First-principles data

We ran transition-state theory on r²SCAN+rVV10 (no better than guessing on published processes) on the initial uptake of PCl3 with no inhibitor on bare Si(100), with buckled dimers (p(2×2)) versus amorphous HfO2 with 6.7 OH per nm² (precursor at 10 Pa) (remark: this method missed its lab check on sticking probabilities; first steps on ideal surfaces, not a film's selectivity; one patch of a glass that a learned potential made; this approach missed its lab check on selectivity; uptake on bare Si may be too high) and found that its number of orders of magnitude by which the uptake rate on bare Si exceeds that on HfO2 at 400 °C is 2.6 and its number of orders of magnitude by which the uptake rate on bare Si exceeds that on HfO2 at 600 °C is 4.0.